Computed values

1. CeIrSi2 [#63]: DFT (r2SCAN) volume per atom 19 Å^3/atom
2. AcNpO4 [P21/c]: DFT (r2SCAN) formation energy from the elements -3.6 eV atom⁻¹
3. Li3Sr2CaAs3 [P-6m2]: DFT (r2SCAN) bulk modulus K 44 GPa
4. TlVF3 [#194]: r2SCAN+rVV10 largest atom-resolved magnetic moment 2.17 μB, magnetic polarization J 0.00 T, energetic preference for ferromagnetism over the lowest-lying alternative ordering -104 meV per magnetic atom